Calculated properties

| Crystal | Symmetry | Functional | Mean distance from Sc to its 6 nearest neighbours [Å] |
|---|---|---|---|
| Sc5GaN6 | C2/m | DFT-PBEsol | 2.224 |